{"formula": "beta-carborundum", "case": "Al–vacancy defect pair (Al_Si–V_Si), at the energy minimum of the migration path", "xc": "HSE", "remark": "the pair may not be bound; not checked against measurements", "minimum eigenvalue of the elastic dipole tensor P(q = -1), electron chemical potential at the VBM (positive for a defect that expands the host) [eV]": -19.1, "elastic dipole tensor, middle principal component, q = -1, EF at VBM, positive if the defect expands the lattice [eV]": -18.1, "maximum eigenvalue of the elastic dipole tensor Pij for q = -1 and EF = E_VBM (positive = expansive) [eV]": 11.3}
{"formula": "zinc-blende gallium(III) arsenide", "case": "Si–vacancy defect pair (Si_As–V_As), most stable configuration of each charge state", "xc": "DD-r2SCAN", "remark": "the pair may not be bound", "minimum eigenvalue of the elastic dipole tensor P(q = -2), electron chemical potential at the VBM (positive for a defect that expands the host) [eV]": -18.0, "elastic dipole tensor, middle principal component, q = -2, EF at VBM, positive if the defect expands the lattice [eV]": -16.5, "maximum eigenvalue of the elastic dipole tensor Pij for q = -2 and EF = E_VBM (positive = expansive) [eV]": -1.5}